cubic Ca₄Te₃S (Pm-3m)
functional: PET-OMAD-S (machine-learned potential)
energy of mixing from CaS and CaTe in the Fm-3m structure: 76.25 meV/atom